| Formula | Space group | Case | Functional | Remark | Effective activation energy of Al vacancy diffusion along the c axis at 300 °C (formation + migration) [eV] | Apparent c-axis diffusion activation energy at 300 °C, Al antisite–vacancy complex mechanism, formation plus migration [eV] | Apparent c-axis diffusion activation energy at 300 °C, Hf antisite–vacancy complex mechanism, formation plus migration [eV] | Effective diffusion activation energy, interstitial Al, c direction, 300 °C, including formation and migration contributions [eV] |
|---|---|---|---|---|---|---|---|---|
| Al3Hf | I4/mmm, #139 | tetragonal D0_22, Al excess of 0.2 at.% | RPBE + dilute-defect thermodynamics | the same calculation in r2SCAN missed its lab check on diffusion in compounds | 3.52 | 4.34 | 6.67 | 1.76 |